1. Ga<sub>7</sub>Ag<sub>8</sub>GdO<sub>8</sub>S<sub>8</sub> (P1): r2SCAN meta-GGA G 11 GPa, modulus of elasticity in tension 32 GPa
2. Sn<sub>4</sub>O<sub>5</sub>F<sub>6</sub> (C2/m): r2SCAN+rVV10 G 42 GPa, modulus of elasticity in tension 103 GPa